Calculated properties

ωB97X-D3(BJ) predicts that the reactant complex of the gas-phase ligand exchange InF3 + GeH4 → InHF2 + GeH3F (singlet) has a Ge-F distance (bond that the reaction forms) of 3.16 Å and a Ge-F Mayer bond order (bond that the reaction forms) of 0.03.